| compound | space group | system | method | remark | E_form [eV/atom] |
|---|---|---|---|---|---|
| Cu₂PbO₂ | C2/c, No. 15 | - | GGA-PBE | - | -0.69 |
| Au2PbSb2 | Cmcm | - | r2SCAN+SOC | doubtful: it includes the strain energy of another functional's geometry | 0.19 |
| Ni4SiGe3 | Pm | - | r²SCAN | doubtful: it includes the strain energy of another functional's geometry | -0.31 |
| Cs₂CuPBr₆ | P4/mmm, No. 123 | - | GGA-PBEsol | - | -1.04 |
| MoSTe | P-3m1, No. 164 | - | LDA | - | -0.58 |
| Ba₂TiSnO₆ | P4/mmm, No. 123 | - | r²SCAN | doubtful: it includes the strain energy of another functional's geometry | -2.95 |
| ordered Ta₀.₅Nb₀.₅Sb | Imm2, No. 44 | - | PET-MAD-S 1.6 (machine-learned potential) | - | -0.08 |
| ordered Zr₀.₇₅Ti₀.₂₅S₂ | I-42m, No. 121 | - | MACE-MPA-0 (machine-learned potential) | - | -1.23 |
| RuCoB | Fmmm | - | GGA-PBE | - | -0.11 |
| Cu₂AsF | P-4m2, No. 115 | - | vdW-DF-cx | - | -0.36 |
| SnSc₂Se₄ | - | nanosheet | r2SCAN+rVV10 | - | -1.44 |
| Rb₄SnPtBr₁₂ | P-3m1, No. 164 | - | SevenNet-0 (machine-learned potential) | - | -1.22 |
| CuMgHBr₂ | P2/m, No. 10 | - | GGA-PBEsol | - | -0.52 |
| Cd2PI | R3m | - | PBE+D3 | - | -0.32 |
| CeMgBiSb | P4/nmm, No. 129 | - | GGA-PBE | - | -0.59 |
| SnCdZnO3 | Imm2 | - | GGA-PBE | - | -1.07 |